Simulation summary

Compound, Symmetry, Case, Method, Remark, E_vac − E_F [eV]
(101̄0)-oriented hexagonal La₃Pd₂CuIn₃ surface, "P6̄2m, no. 189", 6.6 Å slab, SG4, -, 2.55
Zr2CoGa3, -, "(10-10) film, about 9 Å thick (on the ordered crystal's own axes)", DFT-HSE06, -, 3.73
Sc₃As₂S, -, "(010)-oriented film, approximately 8 Å thick", DFT-PBEsol, -, 3.59
(101̄0)-oriented rhombohedral SrMg₂Ag₂Sn₂ surface, "R3̄m, no. 166", 5.4 Å slab, DFT-PBEsol, -, 3.33
(101)-oriented W5Si3-type pentavanadium trisilicide surface, -, 8.4 Å slab, HSEsol, -, 4.36
(101̄0)-oriented rhombohedral Rh₃Cu surface, "R3̄m, no. 166", 7.7 Å slab, DFT-r2SCAN, -, 4.80
TaCrGe, -, "(101̄0)-oriented film, around 12 Å in thickness, indices relative to the ordered structure's axes", DFT-r2SCAN, doubtful, 4.47
CaMnIrGe2, I-4m2, "(100) surface, 4.0 Å film", rVV10, -, 3.75
Sc2Zr2N3, C2/m, "(001) surface, 16.3 Å film", r2SCAN+SOC, -, 3.48
(0001)-oriented hexagonal IrAl₃ surface, "P6₃/mmc, no. 194", 3.9 Å slab, rMS-RPBEl, -, 3.49
(100)-oriented triclinic Ni₈SnAs₂ surface, "P1̄, no. 2", 8.2 Å slab, HSE12s, -, 4.84
(100)-oriented tetragonal YTiGe surface, "I4/mmm, no. 139", 6.0 Å slab, r2SCAN+rVV10, -, 3.74
(101̄0)-oriented hexagonal Y₂CuAl₃ surface, "P6₃/mmc, no. 194", 9.5 Å slab, DFT-r2SCAN, -, 3.16
Rb2CuTaS4, Fddd, "(100) surface, 6.9 Å film", rev-vdW-DF2, -, 3.91
ErGa, Cmcm, "(100) surface, 4.3 Å film", DFT-PBEsol, -, 2.62
(101̄0)-oriented hexagonal CaPtGe surface, "P6̄2m, no. 189", 6.1 Å slab, DFT-HSE06, -, 2.51
(001)-oriented orthorhombic Rh₆Zn₅B surface, "Immm, no. 71", 12.2 Å slab, DFT-r2SCAN, -, 4.67
ScCoC2, -, "(100) film, about 12 Å thick", GAM, -, 3.82
(010)-oriented orthorhombic TaPd₂ surface, "Immm, no. 71", 5.8 Å slab, HISS, -, 4.29
Al2Cu, -, "(010) film, about 8 Å thick ({110} on the underlying cubic axes), with Ni for the outermost Cu", DFT-PBEsol, -, 4.04
(100)-oriented tetragonal Ca₂Au₂Zn surface, "P4/mbm, no. 127", 11.0 Å slab, sX-LDA, -, 3.01
TiNb, -, "(110)-oriented film, about 14 Å thick, with iron in place of the outermost niobium", DFT (LDA), -, 3.64
(110)-oriented tetragonal Hf₃Ru₂Ni surface, "P4/mmm, no. 123", 6.8 Å slab, DFT-r2SCAN, -, 4.29
(101̄0)-oriented hexagonal Mg₃PdAl₃Ge₂ surface, "P6̄2m, no. 189", 17.5 Å slab, DFT-PBEsol, -, 3.95
(112̄0)-oriented trigonal ordered Sr₀.₅Ca₀.₅AuZn surface, "P3̄m1, no. 164", 11.3 Å slab, r2SCAN+SOC, -, 3.34
Mn₃Sn₂, -, "(101̄1)-oriented film, about 9 Å thick, with gallium in place of the outermost tin", DFT-r2SCAN, doubtful: the result may owe much to the strain of another method's geometry, 4.34
(110)-oriented orthorhombic Ca₂Ag surface, "Pnma, no. 62", 7.1 Å slab, r2SCAN+SOC, -, 2.97
(010)-oriented monoclinic ordered InP₀.₅Sb₀.₅ surface, "P2₁/m, no. 11", 5.5 Å slab, WC, doubtful, 4.61
Ba2Zn, -, "(110) film, about 12 Å thick, with Ca for the outermost Ba", HSE12, -, 2.95
Sn5BiSe6, C2/m, "(010) surface, 12.4 Å film", DFT-HSE06, -, 3.62
Sc2ZrGa2, -, "(101) film, about 12 Å thick (on the ordered crystal's own axes), with Sn for the outermost Ga", HISS, -, 3.48
(100)-oriented tetragonal Ti₃GaC surface, "P4/mbm, no. 127", 11.6 Å slab, DFT-r2SCAN, -, 2.60